{"formula": "Y8ReSi7O28", "sg": "P1", "xc": "DFT-r2SCAN", "remark": "the magnetic order is undecided", "maximum local magnetic moment [μ_B]": 0.38, "saturation magnetization [T]": 0.02, "energy advantage of parallel spin alignment over the best alternative arrangement [meV per magnetic atom]": 0.0}
{"formula": "Ba5Bi3 intermetallic", "sg": "P63/mcm", "xc": "DFT-r2SCAN", "remark": "the magnetic order is undecided", "maximum local magnetic moment [μ_B]": 0.06, "saturation magnetization [T]": 0.03}
{"formula": "Mg31CrO32", "sg": "P4/mmm", "xc": "r²SCAN0", "remark": "the magnetic order is undecided", "maximum local magnetic moment [μ_B]": 3.20, "saturation magnetization [T]": 0.08}
{"formula": "calcium manganese oxide (CaMnO3)", "sg": "Pnma", "xc": "r²SCAN+U", "maximum local magnetic moment [μ_B]": 2.53, "saturation magnetization [T]": 0.00, "energy advantage of parallel spin alignment over the best alternative arrangement [meV per magnetic atom]": -20, "observed": "ordered moment 2.7 μB (perovskite, for Mn, 97% of Mn as Mn4+)"}
{"formula": "beryllium molybdenum sulfide (Be15MoS16)", "sg": "I-42m", "xc": "DFT-r2SCAN", "remark": "the magnetic order is undecided", "maximum local magnetic moment [μ_B]": 2.21, "saturation magnetization [T]": 0.10, "energy advantage of parallel spin alignment over the best alternative arrangement [meV per magnetic atom]": -2}
{"formula": "cobalt rhodium zirconium sulfide (Co8Rh15ZrS32)", "sg": "Cm", "xc": "DFT-r2SCAN", "remark": "the magnetic order is undecided", "maximum local magnetic moment [μ_B]": 2.15, "saturation magnetization [T]": 0.06, "absolute value of the spin polarization at EF [%]": 70, "energy advantage of parallel spin alignment over the best alternative arrangement [meV per magnetic atom]": -64}
{"formula": "CoBeGe2P4", "sg": "I-4", "xc": "DFT-r2SCAN", "maximum local magnetic moment [μ_B]": 2.04, "saturation magnetization [T]": 0.24}
{"formula": "Tb2MnIr3 intermetallic", "sg": "P63/mmc", "xc": "DFT-r2SCAN", "remark": "4f moments left out", "maximum local magnetic moment [μ_B]": 3.49, "saturation magnetization [T]": 0.00, "absolute value of the spin polarization at EF [%]": 0.00, "energy advantage of parallel spin alignment over the best alternative arrangement [meV per magnetic atom]": -86}